DFT results

- RhPt$_2$Cu$_4$Ni (I4/mmm), -1.5% (001) biaxial strain: DFT (r2SCAN) lattice constant a 5.234 Å, lattice constant c 7.381 Å, density 13.23 g/cm³, mean distance to the nearest neighbour 2.613 Å, shortest distance from Cu to its first shell of neighbours 2.613 Å, longest distance from Cu to its first shell of neighbours 2.617 Å